* methylated amorphous SiO2 (a model of SiOCH), with 2.8 Si-CH3 and 1.4 OH per nm², reaction [CHO2]* + Ru(tmm)(CO)3 → [CHO2]Ru(tmm)(CO)2* + CO (Ru(tmm)(CO)3 = tricarbonyl(trimethylenemethane)ruthenium) at a full inhibitor layer of HCOOH (bound by HCOOH + OH* → CHO2* + H2O; 1.4 per nm²), 1.45 nm² cell: r²SCAN+rVV10 (remark: an unconfirmed saddle; one patch of a glass that a learned potential made; the slab may have a lower form) Bader charge of the reacting O atom at the transition state -1.20 e, Bader charge of the reacting Ru atom at the transition state 0.89 e, Bader charge of the reacting C atom at the transition state 1.10 e